Computed values

Formula  Space group  Method  ΔE_f [eV/atom]
cubic Fr2KGaCl6  Fm-3m  r²SCAN  -1.91